Simulation summary

compound	system	theory	remark	result
gaseous MoBr3	name: molybdenum tribromide	PBE0-D3(BJ)//ωB97X-D3(BJ)	not checked against measurements	vertical ionization energy 8.78 eV; adiabatic ionization energy 8.64 eV; vertical electron affinity 2.04 eV; adiabatic electron affinity 2.63 eV; anion vertical detachment energy 3.16 eV
gaseous AlH2(NiPr2)	name: (diisopropylamido)dihydridoaluminium	PBE0-D3(BJ)//ωB97X-D3(BJ)	-	vertical ionization energy 7.96 eV